DFT results

Hf3Co3Sb4 in I-43d; PBE; largest spin moment on one atom: 0.050 μB
MoWTe4 in P-6m2; LDA; energy of formation: -0.20 eV/atom
Al4SbAs3 in P-43m, +0.75% biaxial strain in the (001) plane; PBE; energy relative to the unstrained cell: 0.826 meV/atom; mean in-plane stress, positive in tension: 0.717 GPa
Sn2Pt2S7Se in Cm, +3% uniaxial strain along [100], other dimensions held; optB88-vdW; mean electron mass: 0.58 m_e
GeSi$_2$ in Imm2, #44; r2SCAN; lowest optical phonon at the zone centre (negative if imaginary): 113.6 cm⁻¹
As$_2$Se$_3$Y$_4$ in P$\bar{6}$m2, #187; PBEsol; elastic constant C44: 16.74 GPa; Poisson's ratio (Hill average): 0.331; longitudinal speed of sound in a polycrystal: 4.224 km/s; transverse speed of sound in a polycrystal: 2.124 km/s; elastic Debye temperature: 237.5 K
GaO$_4$P in I$\bar{4}$, #82; r2SCAN; elastic constant C33: 62.25 GPa; elastic constant C44: 18.04 GPa; Poisson's ratio (Hill average): 0.205; longitudinal speed of sound in a polycrystal: 4.217 km/s; transverse speed of sound in a polycrystal: 2.570 km/s; elastic Debye temperature: 343.6 K
C$_5$Ge in P3m1, #156, +2.4% (0001) biaxial strain; r2SCAN; mean electron mass: 0.42 m_e